First-principles data

Compound	Symmetry	System	Functional	Calculated VBM–CBM gap [eV]
thallium hexafluoroantimonate	R-3m	initial space group R-3m	AM05	4.70
Mn3Pt7	C2/m	ferromagnetic order	BEEF-vdW	0.00
LaAuO3	Pm-3m	-	WC	0.00
ZnPd3	P63/mmc	-	HSE	0.00